According to DFT-PBEsol, Mg2Cd4SeTe5 (space group Pmm2) has a calculated smallest direct gap of 1.048 eV.

According to DFT (LDA), aluminum arsenide (space group P6_3/mmc) (external pressure of 2 GPa) has a density of states within about 0.2 eV of the Fermi level of 0.227 states/eV per atom and a mean Fermi velocity of 6.005 10⁵ m/s.

At the DFT-PBEsol level, HfWO5 (space group Pm) (-1% equibiaxial strain in (010)) (remark: doubtful) shows a calculated band gap of 0.31 eV.

According to DFT-PBE, NaTl-type LiCd (space group Fd-3m) has a lowest optical phonon at the zone centre (negative if imaginary) of 114.9 cm⁻¹.